compound, space group, functional, remark, result
Sr2TiSiO6, Fm-3m, r2SCAN+rVV10, -, self-trapped hole (STH) binding energy 0.18 eV; self-trapped hole level depth 0.90 eV
α-BiBO, -, r2SCAN meta-GGA, -, self-trapped hole (STH) binding energy 0.51 eV; self-trapped hole level depth 2.04 eV
CaGeCl4, P2/c, r2SCAN meta-GGA, -, self-trapped hole (STH) binding energy 0.92 eV; self-trapped hole level depth 2.19 eV
barium hexafluorotitanate, R-3m, r2SCAN meta-GGA, -, self-trapped hole (STH) binding energy 1.42 eV; self-trapped hole level depth 3.55 eV; energy barrier for small-polaron hopping of holes 0.04 eV
CuBe2O2F, R-3m, r2SCAN meta-GGA, no self-trapped carrier was found, self-trapped hole (STH) binding energy 0.00 eV
orthorhombic LaScO3, Pnma, r2SCAN meta-GGA, -, self-trapped hole (STH) binding energy 0.36 eV; self-trapped hole level depth 1.21 eV
scandium oxyfluoride, Pbca, r2SCAN+rVV10, -, self-trapped hole (STH) binding energy 0.69 eV; self-trapped hole level depth 2.07 eV; energy barrier for small-polaron hopping of holes 0.03 eV
Cs2CaMgCl6, P-3m1, r2SCAN+rVV10, -, self-trapped hole (STH) binding energy 0.84 eV; self-trapped hole level depth 2.59 eV
anatase TiO2, I41/amd, r2SCAN meta-GGA, -, self-trapped hole (STH) binding energy 0.35 eV; self-trapped hole level depth 1.27 eV
tetragonal BiOCl, P4/nmm, r2SCAN+rVV10, -, self-trapped hole (STH) binding energy 0.14 eV; self-trapped hole level depth 0.68 eV
PbAl12O19, P63/mmc, r2SCAN meta-GGA, -, self-trapped hole (STH) binding energy 0.54 eV; self-trapped hole level depth 1.63 eV
cesium tetrachlorocadmate, I4/mmm, r2SCAN meta-GGA, -, self-trapped hole (STH) binding energy 0.87 eV; self-trapped hole level depth 2.63 eV; energy barrier for small-polaron hopping of holes 0.20 eV
t-zirconium oxide, -, r2SCAN meta-GGA, -, self-trapped hole (STH) binding energy 0.48 eV; self-trapped hole level depth 1.84 eV
Mg2AlO2(BO3), P2/m, r2SCAN meta-GGA, -, self-trapped hole (STH) binding energy 1.29 eV; self-trapped hole level depth 2.93 eV
KScO2, R-3m, r2SCAN meta-GGA, -, self-trapped hole (STH) binding energy 0.43 eV; self-trapped hole level depth 1.46 eV
SrCa7O8, Fm-3m, r2SCAN+rVV10, -, self-trapped hole (STH) binding energy 0.33 eV; self-trapped hole level depth 1.05 eV
CsZnCl3, P6_3/mmc, r2SCAN+rVV10, -, self-trapped hole (STH) binding energy 0.78 eV; self-trapped hole level depth 2.69 eV
CsRb4F5, I4/m, r2SCAN meta-GGA, -, self-trapped hole (STH) binding energy 0.99 eV; self-trapped hole level depth 4.08 eV